First-principles data

Crystal  Case  Theory  Remark  Binding energy (positive if bound) relative to 2 separate atoms of interstitial H 1.8 Å into the amorphous Si3N4 (Fermi level at the VBM of GaN) [eV]
V_N + 2H defect close to the interface of Si3N4 on the polar faces of GaN  amorphous Si3N4 on GaN(0001) (Ga face), interface no. 1, 1.5 Å from the interface into the Si3N4  HSE06  one site in one model; the defect moves or rebonds away from this site; the passivant doesn't stay bonded at the defect; not checked against measurements  -3.54